{"formula": "CaInAlS4", "sg": "Cmcm", "case": "(010) surface, ending in 2 S over InAl", "xc": "DFT (r2SCAN)", "surface energy [J/m²]": 0.39}